Calculated properties

Calculations on the reaction CCCC* → 2 C2* on Ni-terminated δ-Ni2Si(100) (axes b < a < c) with rev-vdW-DF2 (remark: not checked against measurements) yield a reaction energy (each species adsorbed separately) of -0.23 eV.
Calculations on the reaction MoO(NH2)(OH)* → MoO2(NH2)* + H* on Mo/N-terminated β-Mo2N(001) with RPBE//rev-vdW-DF2 (remark: this method puts whole depositions too far uphill) yield a reaction energy (each species adsorbed separately) of -0.63 eV.